Relaxed structures from a DFT study of Cl substituting for Ni at the coincidence interface of Si-terminated NiSi2(111) with N-terminated TiN(111)

They can include metastable forms and reference structures, such as a clean host or a free molecule. Learned potentials proposed many of the starting structures, and made any amorphous part.

A slab (ClN48Ni35Si72Ti36), relaxed in r2SCAN with the first 45 atoms held:
192
Lattice="9.52 3.2978 0 -7.616 6.5957 0 0 0 37.05" pbc="T T F"
Ti 0.306 1.656 12.431
Ti 2.287 3.661 12.417
Ti -0.454 4.377 12.404
Ti -3.348 4.911 12.533
Ti 3.202 8.759 12.548
Ti -2.504 2.222 12.554
Ti 5.094 3.204 12.62
Ti 4.212 5.913 12.556
Ti 1.45 6.527 12.563
Ti -1.447 7.036 12.591
Ti -4.405 7.54 12.559
Ti 0.417 9.352 12.62
N 1.895 2.041 13.598
N -0.888 2.814 13.59
N 1.159 4.834 13.589
N 6.697 3.858 13.659
N -1.688 5.34 13.724
N 0.177 7.631 13.656
N -2.803 8.081 13.655
N 0.099 0.089 13.759
N -3.789 3.319 13.809
N 3.753 4.257 13.755
N -4.71 5.871 13.808
N 3.059 7.093 13.819
Si -4.98 4.329 14.694
Si 1.004 1.163 14.906
Si -1.187 4.036 14.895
Si 2.369 4.491 14.895
Si 6.536 4.207 15.338
Si 0.58 7.601 15.334
Si -3.011 7.752 15.336
Ni -3.132 3.182 15.876
Ni -4.908 6.486 15.88
Ni 2.627 6.594 15.879
Ni 0.74 3.223 16.095
Ni 8.427 3.162 16.114
Ni 4.562 3.312 16.117
Ni -1.251 6.493 16.138
Si -1.142 2.089 16.631
Si 2.664 2.154 16.641
Si 0.696 5.419 16.644
Si -3.08 5.336 16.718
Si 4.481 5.473 16.72
Si -1.163 8.72 16.693
Si 2.723 8.744 16.725
N 1.996 2.124 6.501
N -0.874 2.677 6.5
N -3.728 3.229 6.519
N 6.744 3.775 6.528
N 3.9 4.328 6.516
N 1.041 4.886 6.5
N -1.82 5.434 6.512
N -4.672 5.974 6.518
N 2.944 7.082 6.52
N 0.085 7.636 6.527
N -2.762 8.175 6.526
N 1.986 9.821 6.516
Ti -1.184 1.028 7.331
Ti 3.579 2.681 7.33
Ti 0.72 3.23 7.298
Ti -2.134 3.782 7.318
Ti -4.992 4.329 7.335
Ti 5.485 4.878 7.343
Ti 2.627 5.426 7.323
Ti -0.233 5.98 7.326
Ti -3.09 6.533 7.337
Ti -5.947 7.078 7.322
Ti 1.67 8.173 7.343
Ti -1.183 8.726 7.362
N 0.393 1.575 8.839
N 2.318 3.772 8.839
N -0.547 4.34 8.835
N 5.162 3.219 8.886
N -3.403 4.881 8.879
N -6.265 5.43 8.884
N 7.048 5.429 8.867
N 4.211 5.973 8.883
N 1.366 6.543 8.866
N -1.489 7.083 8.881
N -4.349 7.61 8.866
N 0.394 9.285 8.886
Ti 1.992 2.111 9.978
Ti -0.881 2.685 9.974
Ti 3.898 4.327 10.013
Ti 1.054 4.89 9.973
Ti -1.818 5.434 9.998
Ti -4.673 5.966 10.036
Ti -7.534 6.525 10.014
Ti 5.786 6.53 10.035
Ti 2.952 7.086 10.043
Ti 6.732 3.783 10.067
Ti 0.102 7.642 10.061
Ti -2.766 8.16 10.06
N 0.719 3.228 11.178
N -2.138 3.797 11.239
N 2.64 5.42 11.249
N -5.958 7.066 11.249
N 3.586 2.629 11.268
N -4.992 4.328 11.297
N 8.289 4.347 11.269
N 5.463 4.866 11.301
N -0.192 6.013 11.258
N -3.068 6.52 11.29
N 1.669 8.198 11.3
N -1.183 8.729 11.346
Si -3.107 3.206 18.186
Si -4.944 6.486 18.188
Si 2.651 6.562 18.188
Si 0.744 3.213 18.307
Si 8.409 3.229 18.323
Si 4.514 3.266 18.325
Si -1.187 6.468 18.337
Ni -1.202 2.138 19.041
Ni 2.654 2.067 19.044
Ni 0.777 5.443 19.028
Ni -1.168 8.72 19.02
Ni -3.091 5.375 19.09
Ni 4.518 5.46 19.089
Ni 2.682 8.728 19.107
Si 0.727 1.04 19.826
Si -1.147 4.326 19.799
Si 2.637 4.296 19.792
Si 6.433 4.33 19.798
Si -3.062 7.592 19.814
Si 0.748 7.625 19.802
Si -4.976 4.324 19.867
Si -1.175 2.132 21.377
Si 2.651 2.089 21.379
Si -3.085 5.403 21.396
Si 0.754 5.416 21.353
Si 4.542 5.436 21.392
Si -1.166 8.721 21.365
Si 2.645 8.73 21.415
Ni -1.143 4.34 22.121
Ni 2.642 4.28 22.11
Ni 6.447 4.324 22.12
Ni -3.045 7.6 22.147
Ni 0.721 7.609 22.127
Ni 0.719 1.049 22.18
Ni -4.982 4.328 22.201
Si -3.039 3.219 22.898
Si 4.574 3.22 22.909
Si 8.338 3.222 22.919
Si -4.987 6.549 22.936
Si 2.624 6.491 22.874
Si 0.723 3.235 22.974
Si -1.162 6.495 22.969
Si -1.166 4.278 24.523
Si 2.655 4.293 24.458
Si -4.983 4.36 24.505
Si 6.535 4.364 24.535
Si -3.049 7.619 24.492
Si 0.716 7.572 24.462
Si 0.63 1.107 24.622
Ni -3.092 3.266 25.147
Ni 2.624 6.478 25.138
Ni 8.331 3.125 25.18
Ni 4.597 3.217 25.185
Ni -4.969 6.594 25.222
Ni 0.762 3.315 25.288
Ni -1.176 6.502 25.299
Si 4.56 5.435 25.902
Si 2.662 8.684 25.867
Si 2.655 2.178 26
Si -3.095 5.419 26.039
Si 0.724 5.453 26.115
Si -1.175 8.715 26.061
Ni -1.163 2.008 26.513
Si -3.028 3.181 27.473
Si 4.527 3.239 27.538
Si 8.395 3.157 27.512
Si 2.42 6.327 27.602
Si -5.026 6.565 27.611
Si 0.575 3.156 27.669
Si -1.115 6.518 27.685
Ni 4.549 5.481 28.099
Ni 2.687 8.486 28.053
Ni 2.623 2.268 28.269
Ni -3.074 5.389 28.307
Ni -1.217 8.746 28.379
Ni 0.613 0.94 28.744
Si -1.348 2.018 28.922
Si -1.062 4.403 29.048
Si 2.714 4.417 29.088
Si -3.125 7.606 29.132
Si 0.776 7.811 29.135
Si -4.954 4.291 29.245
Si 6.085 4.246 29.366
Si 2.318 1.12 30.276
Si 2.72 8.927 30.362
Si 4.367 5.441 30.536
Cl -0.446 4.932 30.973

A slab (ClN48Ni35Si72Ti36), relaxed in r2SCAN with the first 45 atoms held:
192
Lattice="9.52 3.2978 0 -7.616 6.5957 0 0 0 37.05" pbc="T T F"
Ti 0.306 1.656 12.431
Ti 2.287 3.661 12.417
Ti -0.454 4.377 12.404
Ti -3.348 4.911 12.533
Ti 3.202 8.759 12.548
Ti -2.504 2.222 12.554
Ti 5.094 3.204 12.62
Ti 4.212 5.913 12.556
Ti 1.45 6.527 12.563
Ti -1.447 7.036 12.591
Ti -4.405 7.54 12.559
Ti 0.417 9.352 12.62
N 1.895 2.041 13.598
N -0.888 2.814 13.59
N 1.159 4.834 13.589
N 6.697 3.858 13.659
N -1.688 5.34 13.724
N 0.177 7.631 13.656
N -2.803 8.081 13.655
N 0.099 0.089 13.759
N -3.789 3.319 13.809
N 3.753 4.257 13.755
N -4.71 5.871 13.808
N 3.059 7.093 13.819
Si -4.98 4.329 14.694
Si 1.004 1.163 14.906
Si -1.187 4.036 14.895
Si 2.369 4.491 14.895
Si 6.536 4.207 15.338
Si 0.58 7.601 15.334
Si -3.011 7.752 15.336
Ni -3.132 3.182 15.876
Ni -4.908 6.486 15.88
Ni 2.627 6.594 15.879
Ni 0.74 3.223 16.095
Ni 8.427 3.162 16.114
Ni 4.562 3.312 16.117
Ni -1.251 6.493 16.138
Si -1.142 2.089 16.631
Si 2.664 2.154 16.641
Si 0.696 5.419 16.644
Si -3.08 5.336 16.718
Si 4.481 5.473 16.72
Si -1.163 8.72 16.693
Si 2.723 8.744 16.725
N 1.996 2.124 6.501
N -0.874 2.677 6.5
N -3.728 3.229 6.519
N 6.744 3.774 6.528
N 3.9 4.327 6.516
N 1.041 4.886 6.5
N -1.82 5.434 6.512
N -4.672 5.974 6.518
N 2.944 7.082 6.52
N 0.085 7.636 6.527
N -2.762 8.175 6.526
N 1.986 9.821 6.516
Ti -1.184 1.028 7.331
Ti 3.579 2.681 7.33
Ti 0.721 3.23 7.298
Ti -2.134 3.782 7.318
Ti -4.992 4.329 7.335
Ti 5.485 4.878 7.342
Ti 2.627 5.426 7.323
Ti -0.233 5.98 7.326
Ti -3.09 6.533 7.337
Ti -5.947 7.078 7.322
Ti 1.67 8.173 7.342
Ti -1.184 8.726 7.362
N 0.393 1.575 8.839
N 2.318 3.772 8.839
N -0.547 4.34 8.835
N 5.162 3.218 8.886
N -3.403 4.881 8.879
N -6.265 5.429 8.883
N 7.048 5.429 8.867
N 4.211 5.973 8.883
N 1.366 6.543 8.866
N -1.489 7.083 8.881
N -4.349 7.61 8.866
N 0.394 9.285 8.886
Ti 1.992 2.112 9.978
Ti -0.881 2.685 9.973
Ti 3.898 4.327 10.013
Ti 1.054 4.89 9.973
Ti -1.818 5.434 9.998
Ti -4.673 5.966 10.036
Ti -7.534 6.525 10.014
Ti 5.786 6.53 10.035
Ti 2.951 7.086 10.043
Ti 6.732 3.783 10.066
Ti 0.102 7.642 10.061
Ti -2.767 8.159 10.06
N 0.719 3.228 11.178
N -2.138 3.797 11.239
N 2.64 5.42 11.249
N -5.958 7.066 11.249
N 3.586 2.629 11.268
N -4.992 4.328 11.297
N 8.289 4.347 11.269
N 5.463 4.866 11.301
N -0.192 6.013 11.258
N -3.068 6.52 11.29
N 1.669 8.198 11.3
N -1.183 8.73 11.346
Si -3.104 3.207 18.186
Si -4.941 6.486 18.191
Si 2.651 6.558 18.19
Si 0.741 3.214 18.31
Si 8.41 3.227 18.322
Si 4.516 3.266 18.324
Si -1.185 6.47 18.339
Ni -1.205 2.134 19.041
Ni 2.655 2.07 19.039
Ni 0.775 5.441 19.035
Ni -1.165 8.724 19.019
Ni -3.087 5.375 19.092
Ni 4.524 5.46 19.084
Ni 2.684 8.723 19.097
Si 0.728 1.036 19.81
Si -1.147 4.321 19.803
Si 2.643 4.299 19.79
Si 6.43 4.33 19.808
Si -3.059 7.596 19.809
Si 0.749 7.627 19.798
Si -4.974 4.323 19.862
Si -1.18 2.124 21.379
Si 2.653 2.094 21.374
Si -3.078 5.402 21.4
Si 0.753 5.41 21.363
Si 4.547 5.439 21.391
Si -1.165 8.721 21.366
Si 2.647 8.719 21.403
Ni 0.722 1.034 22.146
Ni -1.144 4.323 22.129
Ni 2.656 4.288 22.109
Ni 6.438 4.324 22.139
Ni -3.046 7.608 22.134
Ni 0.722 7.606 22.119
Ni -4.981 4.329 22.189
Si -3.05 3.224 22.922
Si 0.737 3.221 22.945
Si 4.57 3.213 22.94
Si 8.339 3.222 22.904
Si -4.985 6.549 22.927
Si 2.628 6.497 22.883
Si -1.166 6.487 22.962
Si -4.986 4.349 24.493
Si 2.671 4.295 24.458
Si -3.055 7.619 24.481
Si 0.703 7.576 24.457
Si 0.654 1.079 24.572
Si -1.149 4.25 24.556
Si 6.519 4.364 24.55
Ni 8.331 3.13 25.155
Ni 4.576 3.208 25.24
Ni -3.101 3.272 25.185
Ni 0.808 3.272 25.231
Ni 2.611 6.489 25.154
Ni -4.965 6.576 25.2
Ni -1.188 6.491 25.275
Si 4.543 5.433 25.933
Si 2.658 8.713 25.9
Si 2.652 2.132 26.078
Si -3.111 5.428 26.075
Si 0.736 5.428 26.068
Si -1.166 8.705 26.062
Ni -1.132 2.086 26.487
Si -2.985 3.173 27.503
Si 8.368 3.167 27.469
Si 2.6 6.468 27.529
Si 0.699 3.203 27.56
Si 4.494 3.231 27.608
Si -4.99 6.531 27.605
Si -1.193 6.546 27.653
Ni 4.567 5.498 28.136
Ni 2.661 8.634 28.081
Ni 2.596 2.128 28.38
Ni -3.087 5.364 28.368
Ni 0.714 5.42 28.364
Ni -1.203 8.757 28.354
Si -1.14 1.964 28.859
Si -1.175 4.38 29.134
Si -3.108 7.605 29.063
Si 0.808 7.717 29.131
Si 2.696 4.397 29.158
Si 6.204 4.297 29.328
Si 4.492 7.625 29.292
Si 0.973 1.219 29.844
Si 4.414 5.413 30.547
Si 2.631 8.754 30.451
Cl 1.019 2.317 31.649
